CuTlSSe (I2_12_12_1) | PBEsol | lowest optical phonon at the zone centre (negative if imaginary): 48.68 cm⁻¹
SrCuTeF (P4/nmm) | LDA | volume: 19.1 Å³/atom